Computed values

PBEsol run on CrIr2 [C2/m, no. 12] finished: average Ir-site bond length (12 nearest neighbors) = 2.657 Å